With r2SCAN meta-GGA, we obtain for Pm₃Pd₂₀P₇ [No. 225] a mean atomic volume of 16 Å3/atom.
Calculations on Ti₃W [No. 194] with r2SCAN meta-GGA yield a ΔE_f of 0.2 eV atom⁻¹.
Calculations on LiYMgWN₄ [No. 14] with r2SCAN meta-GGA yield a mean atomic volume of 14 Å3/atom.
Calculations on ThTi₃O₈ [No. 13] with HSE06 hybrid DFT yield a calculated direct band gap of 4.49 eV, a calculated E_g (with SOC) of 4.40 eV, a calculated density of 6.13 g/cm³ and an energy above the lowest-energy combination of other phases of 35 meV/atom.
With r2SCAN meta-GGA, we obtain for GaSbO₄ (gallium antimonate) [No. 109] a shear modulus G of 110 GPa and a tensile modulus of 283 GPa.
Calculations on Ti₉SiO₂₀ [No. 82] with r²SCANh yield a calculated bandgap of 3.4 eV.
Calculations on NiSn [P63/mmc] with r2SCAN meta-GGA yield a bulk modulus K of 126 GPa.
With HSE06 with spin-orbit coupling where it matters, at 300 K, we obtain for chalcopyrite BeSiAs₂ a density of states effective mass for electrons m_de with the HSE06 hybrid functional of 0.95 m0.
Calculations on the PtAsP(100) surface [No. 198] with r2SCAN meta-GGA yield an ionization energy of 5.4 eV.
With r²SCAN+U, we obtain for BeFeSiO4 [R3] a bulk modulus K of 155 GPa.
Calculations on IrBO₃ [No. 167] with a fit to the RPA's screening (on r²SCAN's bands) yield an inverse screening length of 1.51 Å⁻¹.
Calculations on ordered Mg₀.₂₅Hg₀.₂₅Zn₀.₅Se [No. 121] (temperature: 300, mass of: Hg, mass: 65.4) with Boltzmann equation in r²SCAN+rVV10, with Hg's mass set to 65.4 yield a directionally averaged κ_L at room temperature from the r2SCAN phonon BTE with one element's mass altered of 3.83 W m-1 K-1, a r2SCAN Boltzmann-transport lattice thermal conductivity κ_l along the best-conducting direction at room temperature after mass substitution on one element of 4.15 W m-1 K-1, a lowest directional κ_L at room temperature (r2SCAN, phonon BTE, mass of one element altered) of 3.19 W m-1 K-1, a ratio of κ_ph along the most conductive direction to that along the least conductive at room temperature with one element assigned a different mass (Boltzmann transport, r²SCAN meta-GGA) of 1.30, a direction-averaged κ_L at room temperature without isotope scattering (r2SCAN phonon BTE, modified atomic mass for one element) of 3.90 W m-1 K-1 and an average phonon linewidth-to-frequency ratio at room temperature from the r2SCAN Boltzmann transport equation with the mass of one element modified of 1.86 %.